Calculations on PaAsS4 (C2) with r²SCAN+rVV10 yield a Pa 6d PDOS per atom integrated over occupied states of 2.7, a Pa 5f PDOS per atom integrated over occupied states of 1.6, an occupied Pa 5f band center relative to the valence band maximum of -1.39 eV, an As 4s PDOS per atom integrated over occupied states of 1.9, an occupied As 4s band center relative to the valence band maximum of -9.57 eV and an As 4p PDOS per atom integrated over occupied states of 2.5.

With r²SCAN+U, we obtain for trigonal In2WO4 (P-3m1) an O 2p PDOS per atom integrated over occupied states of 4.8 and an occupied O 2p band center relative to the valence band maximum of -3.90 eV.

Calculations on orthorhombic ScRhGa4 (Cmcm) with r2SCAN yield a Sc 3d PDOS per atom integrated over occupied states of 1.8, a band center ε_3d − EF of occupied Sc states of -2.03 eV, a Rh 4d PDOS per atom integrated over occupied states of 8.4, a band center ε_4d − EF of occupied Rh states of -3.00 eV, a Ga 4s PDOS per atom integrated over occupied states of 1.1 and a band center ε_4s − EF of occupied Ga states of -6.63 eV.

With r2SCAN, we obtain for tetragonal SrPt2Sn2 (P4/nmm) a Pt 5d PDOS per atom integrated over occupied states of 9.2, a band center ε_5d − EF of occupied Pt states of -3.42 eV, a Sn 5s PDOS per atom integrated over occupied states of 1.5, a band center ε_5s − EF of occupied Sn states of -7.77 eV, a Sn 5p PDOS per atom integrated over occupied states of 2.9 and a band center ε_5p − EF of occupied Sn states of -3.34 eV.

Calculations on Ba3CoO4 (C2/c) with r²SCAN+U yield a Ba 5p PDOS per atom integrated over occupied states of 5.9, an occupied Ba 5p band center relative to the valence band maximum of -11.53 eV, a Co 3d PDOS per atom integrated over occupied states of 7.2, an occupied Co 3d band center relative to the valence band maximum of -3.15 eV, an O 2p PDOS per atom integrated over occupied states of 5.3 and an occupied O 2p band center relative to the valence band maximum of -1.96 eV.

With r²SCAN+rVV10, we obtain for triclinic FeC3O3Se (P-1) a Se 4p PDOS per atom integrated over occupied states of 4.0 and an occupied Se 4p band center relative to the valence band maximum of -2.77 eV.

With r2SCAN, we obtain for cubic TiCoPtGa (F-43m) a Ti 3d PDOS per atom integrated over occupied states of 2.9, a band center ε_3d − EF of occupied Ti states of -2.73 eV, a Co 3d PDOS per atom integrated over occupied states of 7.8, a band center ε_3d − EF of occupied Co states of -2.55 eV, a Pt 5d PDOS per atom integrated over occupied states of 8.9 and a band center ε_5d − EF of occupied Pt states of -4.69 eV.

With r2SCAN, we obtain for double perovskite La2MgGeO6 a Ge 4p PDOS per atom integrated over occupied states of 0.9, an occupied Ge 4p band center relative to the valence band maximum of -4.16 eV, an O 2p PDOS per atom integrated over occupied states of 5.0 and an occupied O 2p band center relative to the valence band maximum of -1.87 eV.